H–Si₆–H with hole doping of 2.5×10¹³ cm⁻² under a strain of +2.1% by VASP (PBE, rigid bands) → band gap change due to the Stark effect -88 meV